| Crystal | Space group | Method | Result | expt. |
|---|---|---|---|---|
| trigonal MgPd2Pb2 | P-3m1, No. 164 | r2SCAN meta-GGA | crystallographic density D_x 10.04 g/cm³; formation energy with respect to competing phases 64 meV atom⁻¹; atomisation energy per atom 3.46 eV per atom; total density of states (TDOS) at E_F 0.42 per eV per atom | - |
| rhombohedral Cd7Zn24AlPTe31 | R3m, No. 160 | HSEsol | crystallographic density D_x 5.72 g/cm³; formation energy with respect to competing phases 19 meV atom⁻¹ | - |
| orthorhombic CsLa2Ir2Si7 | Cmcm, No. 63 | DFT (PBEsol) | crystallographic density D_x 6.71 g/cm³; formation energy with respect to competing phases 59 meV atom⁻¹; total density of states (TDOS) at E_F 0.33 per eV per atom | - |
| monoclinic Dy2Ru2GaSi3 | Pm, No. 6 | r2SCAN meta-GGA | crystallographic density D_x 7.87 g/cm³; total density of states (TDOS) at E_F 0.319 per eV per atom | - |
| Pt3GaSi4 | P63/mmc | r2SCAN meta-GGA | crystallographic density D_x 9.86 g/cm³; formation energy with respect to competing phases 1 meV atom⁻¹; atomisation energy per atom 5.39 eV per atom; total density of states (TDOS) at E_F 0.26 per eV per atom | - |
| triclinic cupric chromate | P-1, No. 2 | r2SCAN+U+rVV10 | crystallographic density D_x 4.29 g/cm³ | - |
| Cu3Au-type Pt3Pb | - | r2SCAN meta-GGA | crystallographic density D_x 19.19 g/cm³; formation energy with respect to competing phases 36 meV atom⁻¹; atomisation energy per atom 5.08 eV per atom; total density of states (TDOS) at E_F 0.29 per eV per atom | - |
| tetragonal InAlSb2 | P-4m2, No. 115 | r2SCAN+rVV10 | crystallographic density D_x 5.04 g/cm³; formation energy with respect to competing phases 8 meV atom⁻¹; atomisation energy per atom 3.21 eV per atom | - |
| orthorhombic CaRhAs | Pnma, No. 62 | r2SCAN meta-GGA | crystallographic density D_x 6.45 g/cm³; formation energy with respect to competing phases 27 meV atom⁻¹; atomisation energy per atom 4.44 eV per atom; total density of states (TDOS) at E_F 0.44 per eV per atom | - |
| cubic Zr3In | Pm-3n, No. 223 | r2SCAN meta-GGA | crystallographic density D_x 7.18 g/cm³; formation energy with respect to competing phases 15 meV atom⁻¹; atomisation energy per atom 5.15 eV per atom; total density of states (TDOS) at E_F 1.06 per eV per atom | - |
| Mg63Zn8SnN48 | P1 | r2SCAN meta-GGA | crystallographic density D_x 3.15 g/cm³; atomisation energy per atom 3.70 eV per atom | - |
| trigonal Ta2SiC3 | P-3m1, No. 164 | r2SCAN meta-GGA | crystallographic density D_x 10.13 g/cm³; formation energy with respect to competing phases 303 meV atom⁻¹; atomisation energy per atom 7.49 eV per atom; total density of states (TDOS) at E_F 0.17 per eV per atom | - |
| rhombohedral PtSb2(PO4)2(P2O7)2 | R-3, No. 148 | r2SCAN+rVV10 | crystallographic density D_x 4.17 g/cm³; formation energy with respect to competing phases 25 meV atom⁻¹; atomisation energy per atom 5.03 eV per atom | - |
| CdZnS2 | P2/m | r2SCAN+rVV10 | crystallographic density D_x 4.45 g/cm³; atomisation energy per atom 3.10 eV per atom | - |
| Ir5Si4 | P2/m | r2SCAN meta-GGA | crystallographic density D_x 13.17 g/cm³; formation energy with respect to competing phases 144 meV atom⁻¹; atomisation energy per atom 6.59 eV per atom; total density of states (TDOS) at E_F 0.32 per eV per atom | - |
| trigonal FeCo2Pt6 | P-31m, No. 162 | r2SCAN meta-GGA | crystallographic density D_x 17.38 g/cm³; formation energy with respect to competing phases 53 meV atom⁻¹; atomisation energy per atom 5.53 eV per atom; total density of states (TDOS) at E_F 0.79 per eV per atom | - |
| orthorhombic Hg3Pd2Ir3Te6 | Cmcm, No. 63 | r2SCAN meta-GGA | crystallographic density D_x 10.59 g/cm³; formation energy with respect to competing phases 51 meV atom⁻¹; atomisation energy per atom 3.43 eV per atom; total density of states (TDOS) at E_F 0.31 per eV per atom | - |
| tetragonal Sc2Sn3Bi | I41/amd, No. 141 | r2SCAN meta-GGA | crystallographic density D_x 7.34 g/cm³; formation energy with respect to competing phases 79 meV atom⁻¹; atomisation energy per atom 3.79 eV per atom; total density of states (TDOS) at E_F 0.40 per eV per atom | - |
| angelellite (Fe4O3(AsO4)2) | P-1 | r2SCAN+U | crystallographic density D_x 4.77 g/cm³; formation energy with respect to competing phases -2 meV atom⁻¹ | density 4.862 g/cm³ (angelellite, X-ray density from cell) |
| CsKBiS2 | Pc | r2SCAN+rVV10 | crystallographic density D_x 4.08 g/cm³; formation energy with respect to competing phases 82 meV atom⁻¹; atomisation energy per atom 3.08 eV per atom | - |
| triclinic Er8AgAl7O24 | P-1, No. 2 | r2SCAN0 | crystallographic density D_x 8.27 g/cm³; formation energy with respect to competing phases 58 meV atom⁻¹ | - |
| K2Sc6Se3S6 | P-31m | r2SCAN meta-GGA | crystallographic density D_x 3.24 g/cm³; atomisation energy per atom 5.03 eV per atom; total density of states (TDOS) at E_F 0.341 per eV per atom | - |
| orthorhombic lutetium sesquisulfide | Fddd, No. 70 | r2SCAN+rVV10 | crystallographic density D_x 6.27 g/cm³; atomisation energy per atom 6.02 eV per atom | Lu2S3 (rhombohedral, R-3c): density 6.26 g/cm³ (298 K) |
| W8Fe2Al | P4/nmm | r2SCAN meta-GGA | crystallographic density D_x 16.18 g/cm³; formation energy with respect to competing phases 59 meV atom⁻¹; atomisation energy per atom 6.97 eV per atom; total density of states (TDOS) at E_F 0.40 per eV per atom | - |
| K2LiGdH6 | Fm-3m | r2SCAN+rVV10 | crystallographic density D_x 2.64 g/cm³; formation energy with respect to competing phases 169 meV atom⁻¹; atomisation energy per atom 2.51 eV per atom | - |
| hexagonal Rb3Ta3W13S32 | P-6m2, No. 187 | r2SCAN+rVV10 | crystallographic density D_x 5.76 g/cm³; formation energy with respect to competing phases 4 meV atom⁻¹; atomisation energy per atom 5.67 eV per atom | - |
| orthorhombic Ir4Si | Cmmm, No. 65 | r2SCAN meta-GGA | crystallographic density D_x 18.13 g/cm³; atomisation energy per atom 6.74 eV per atom; total density of states (TDOS) at E_F 0.888 per eV per atom | - |
| TlCu7Pd24S14 | Cm | r2SCAN meta-GGA | crystallographic density D_x 8.47 g/cm³; atomisation energy per atom 3.98 eV per atom; total density of states (TDOS) at E_F 0.38 per eV per atom | - |
| CuBSe2 | P-4m2 | r2SCAN+rVV10 | crystallographic density D_x 5.74 g/cm³; formation energy with respect to competing phases 133 meV atom⁻¹; atomisation energy per atom 4.05 eV per atom | - |
| orthorhombic gadolinium titanium tantalate | P212121, No. 19 | r2SCAN meta-GGA | crystallographic density D_x 7.45 g/cm³; formation energy with respect to competing phases -8 meV atom⁻¹; atomisation energy per atom 7.20 eV per atom | - |
| rhombohedral U3Zr4P8 | R-3m, No. 166 | r2SCAN meta-GGA | crystallographic density D_x 6.90 g/cm³; formation energy with respect to competing phases 56 meV atom⁻¹; atomisation energy per atom 5.77 eV per atom; total density of states (TDOS) at E_F 0.55 per eV per atom | - |
| rhombohedral Sr6PbGeO2 | R32, No. 155 | r2SCAN meta-GGA | crystallographic density D_x 5.22 g/cm³; formation energy with respect to competing phases 10 meV atom⁻¹; atomisation energy per atom 3.93 eV per atom | - |